V_O + 2H defect close to the orthorhombic HfO₂(100)/amorphous SiO₂ interface, depth into orthorhombic HfO₂ from interface 1: 0.7 Å / HSE06 (remark: one site in one model; not checked against measurements) / binding energy (positive if bound) relative to 2 separate atoms of interstitial H 6.1 Å into the orthorhombic HfO2 (Fermi level at the CBM of orthorhombic HfO2): -0.02 eV
PtAl2 [Fm-3m], Li migration by the vacancy mechanism, on Al's site, paired with a vacancy of Al / optB86b-vdW on r²SCAN geometries (remark: not checked against measurements; activation energies built on it missed their lab check) / migration barrier in all three dimensions: 0.89 eV / highest transition-state energy among the impurity hops, referenced to the ground-state impurity–vacancy complex: 0.23 eV
non-crystalline In-Zn oxide of metal composition In:Zn = 1:2, In atom (bonded to 4 O and 2 H; to 4 O without the defect; 1.82 Å from the defect) at an O vacancy holding two H (charge 0; as two H on metals; the missing O was bonded to 1 In and 3 Zn; nearest metals Zn at 1.8 Å, In at 1.8 Å, Zn at 2.2 Å, Zn at 2.7 Å and In at 3.2 Å) / HSE06 on r²SCAN geometries (remark: such values missed their lab check, which had only other elements; a learned potential made the glass; the sign means little, as η is near 1) / ¹¹⁵In NQCC (C_Q): 200 MHz
amorphous HfO₂ with 6.7 F atoms/nm², band of the Hf-F stretch of F bonded to two Hf (3 modes per cell), 1.2 nm² supercell / rev-vdW-DF2 (remark: not checked against measurements; one small patch, and a learned potential made the glass; less sure, as it couples to atoms that were held) / integrated IR absorption intensity per cell, polarised along the surface normal: 64 km/mol